Ir₂SrLi₅ (P4/mmm)
functional: r²SCAN
density: 6.65 g/cm³
energy above competing phases: 249 meV/atom
cohesive energy: 2.94 eV/atom
states at Fermi level: 0.39 per eV per atom

MgCa₄Li₅As₅ (R3m)
functional: r²SCAN+rVV10
density: 3.25 g/cm³
energy above competing phases: 20 meV/atom
cohesive energy: 3.42 eV/atom

MgAu2SnS4 (I-42m)
functional: r²SCAN+rVV10
density: 5.96 g/cm³
energy above competing phases: 189 meV/atom
cohesive energy: 3.60 eV/atom

InTaS2 (P63/mmc)
functional: r²SCAN
density: 7.13 g/cm³
energy above competing phases: -31 meV/atom
cohesive energy: 5.07 eV/atom
states at Fermi level: 0.35 per eV per atom

RbAsS₂ (C2/c)
functional: r²SCAN+rVV10
density: 3.06 g/cm³
energy above competing phases: 42 meV/atom
cohesive energy: 3.25 eV/atom

NaGeBr3 (Cc)
functional: r²SCAN+rVV10
density: 3.70 g/cm³
cohesive energy: 2.97 eV/atom

titanium monotelluride (P6₃/mmc)
functional: r²SCAN+rVV10
density: 6.42 g/cm³
energy above competing phases: 44 meV/atom
cohesive energy: 4.49 eV/atom
states at Fermi level: 0.42 per eV per atom

Ta₃ScC₄ (Pm3̄m)
functional: GGA-PBEsol
density: 11.93 g/cm³
states at Fermi level: 0.27 per eV per atom

Be₃IrCo₂Th₃ (P6̄2m)
functional: r²SCAN
density: 10.95 g/cm³
energy above competing phases: 123 meV/atom
cohesive energy: 5.36 eV/atom
states at Fermi level: 0.70 per eV per atom

Nb₄In₂O₁₁ (R3̄c)
functional: r²SCAN
density: 6.00 g/cm³
energy above competing phases: 54 meV/atom
cohesive energy: 6.15 eV/atom

Ti6C (P-3m1)
functional: r²SCAN
density: 4.55 g/cm³
cohesive energy: 5.38 eV/atom
states at Fermi level: 0.722 per eV per atom

ZnSiB₂O₆ (P2)
functional: r²SCAN
density: 3.45 g/cm³
energy above competing phases: 129 meV/atom
cohesive energy: 5.98 eV/atom

HgKAs (P4/nmm)
functional: r²SCAN
density: 6.20 g/cm³
energy above competing phases: 121 meV/atom
cohesive energy: 1.73 eV/atom
states at Fermi level: 0.17 per eV per atom

cristobalite-type BAsO4 (I-4)
functional: r²SCAN
density: 3.63 g/cm³
energy above competing phases: -60 meV/atom
cohesive energy: 5.23 eV/atom
lab value: density 3.64 g/cm³ (tetragonal, 298 K)

HfTcH (P4/nmm), no spin
functional: r²SCAN
density: 12.10 g/cm³
states at Fermi level: 0.525 per eV per atom

AuSrSi₃ (I4mm)
functional: r²SCAN
density: 6.31 g/cm³
energy above competing phases: 77 meV/atom
cohesive energy: 4.22 eV/atom
states at Fermi level: 0.24 per eV per atom